Computed values

Within r²SCAN+rVV10, calcium oxide (100) covered by tetragonal yttrium disilicide (001) is found to have a shortest distance across of 1.78 Å and an interface dipole of 3.53 eV.
Im-3m Cr(100) on Fm-3m MgO(100) was studied in r²SCAN+rVV10, where its shortest distance across equals 2.09 Å and its interface dipole equals 2.49 eV.
Within r²SCAN+rVV10, hexagonal gallium nitride (0001)B covered by hexagonal lanthanum (0001), lattice match 2 is found to have a shortest distance across of 2.62 Å and an interface dipole of 0.342 eV.
cubic carbon (110) covered by trigonal silica (01$\bar{1}$1) was studied in r²SCAN+rVV10, where its shortest distance across equals 1.41 Å.
Within r²SCAN+rVV10, zinc oxide (10$\bar{1}$0) covered by tantalum carbide (100) is found to have a shortest distance across of 2.16 Å and an interface dipole of -0.786 eV.
lithium fluoride (100) covered by HfRu (100) was studied in r²SCAN+rVV10, where its shortest distance across equals 2.65 Å.
aluminum phosphide (100) covered by tetragonal germanium dioxide (100) was studied in r²SCAN+rVV10, where its shortest distance across equals 1.67 Å and its interface dipole equals -0.576 eV.
Within r²SCAN+rVV10, Cu$_3$AsS$_4$ (110) covered by CuAl (10$\bar{1}$) is found to have a shortest distance across of 2.23 Å and an interface dipole of -0.650 eV.
Within r²SCAN+rVV10, tin(IV) fluoride (001) covered by niobium diselenide (0001) is found to have a shortest distance across of 3.08 Å and an interface dipole of -1.32 eV.
Within r²SCAN+rVV10, Fm-3m ScSb(100) on P42/mnm SnO2(110) is found to have a shortest distance across of 1.99 Å and an interface dipole of -1.48 eV.
Within r²SCAN+rVV10, tin dioxide (100) covered by iridium (110) is found to have a shortest distance across of 1.95 Å and an interface dipole of -1.66 eV.
Within r²SCAN+rVV10, YAG (110) covered by sodium bifluoride (01$\bar{1}$2) is found to have a shortest distance across of 0.964 Å.
magnesium fluoride (110) covered by LaMg$_3$ (110) was studied in r²SCAN+rVV10, where its shortest distance across equals 2.06 Å and its interface dipole equals -0.180 eV.
zinc gallate (100) covered by TiAlN$_2$ (001) [rock salt (100)] was studied in r²SCAN+rVV10, where its shortest distance across equals 1.75 Å.
cadmium oxide (100) covered by TbHg (100) was studied in r²SCAN+rVV10, where its shortest distance across equals 2.12 Å and its interface dipole equals -0.220 eV.
Within r²SCAN+rVV10, P42/mnm TaO2(100) on Fm-3m K2Te(111) is found to have a shortest distance across of 2.48 Å and an interface dipole of 2.40 eV.
Within r²SCAN+rVV10, trigonal germanium dioxide (10$\bar{1}$1) covered by zinc tungstate (110) is found to have a shortest distance across of 1.74 Å and an interface dipole of 0.775 eV.
calcium sulfide (100) covered by IrGe (001) was studied in r²SCAN+rVV10, where its shortest distance across equals 2.48 Å and its interface dipole equals 1.55 eV.
Within r²SCAN+rVV10, tin monosulfide (100) covered by gold (111) is found to have a shortest distance across of 2.70 Å and an interface dipole of 0.889 eV.
Within r²SCAN+rVV10, P42/mnm MoO2(001) on P42/nmc ZrO2(001) is found to have a shortest distance across of 2.04 Å and an interface dipole of -0.906 eV.
C2/m TaSb2(001) on F-43m CdS(110) was studied in r²SCAN+rVV10, where its shortest distance across equals 2.41 Å and its interface dipole equals -0.729 eV.
Within r²SCAN+rVV10, tin monosulfide (100) covered by monoclinic molybdenum dioxide (10$\bar{1}$) is found to have a shortest distance across of 2.68 Å and an interface dipole of 1.48 eV.
tin dioxide (110) covered by tantalum phosphide (001) was studied in r²SCAN+rVV10, where its shortest distance across equals 2.17 Å and its interface dipole equals -1.09 eV.
copper aluminum ditelluride (110) covered by nickel diantimonide (110) was studied in r²SCAN+rVV10, where its shortest distance across equals 2.40 Å and its interface dipole equals 0.131 eV.
lithium antimonide (110) covered by Ta$_2$AlC (0001), lattice match 3 was studied in r²SCAN+rVV10, where its shortest distance across equals 2.77 Å and its interface dipole equals 1.73 eV.
Within r²SCAN+rVV10, magnesium fluoride (100) covered by Ru$_7$B$_3$ (10$\bar{1}$0) is found to have a shortest distance across of 2.24 Å and an interface dipole of -0.269 eV.
I4/mmm In(101) on Fd-3m ZnCr2O4(111) was studied in r²SCAN+rVV10, where its shortest distance across equals 2.13 Å and its interface dipole equals -0.894 eV.
Within r²SCAN+rVV10, thorium dioxide (110) covered by FeCo (110) is found to have a shortest distance across of 2.09 Å and an interface dipole of 3.14 eV.
Within r²SCAN+rVV10, hexagonal boron nitride (0001) covered by LaPt$_2$ (111) is found to have a shortest distance across of 2.98 Å.
P4/mmm MnAl(001) on Fm-3m NaCl(100) was studied in r²SCAN+rVV10, where its shortest distance across equals 3.33 Å and its interface dipole equals 0.905 eV.
Within r²SCAN+rVV10, P6/mmm YCu5(0001) on R-3c InF3(0001) is found to have a shortest distance across of 2.16 Å and an interface dipole of -0.776 eV.
Within r²SCAN+rVV10, cubic gallium nitride (110) covered by AuSn (10$\bar{1}$1), lattice match 2 is found to have a shortest distance across of 2.20 Å and an interface dipole of -0.0770 eV.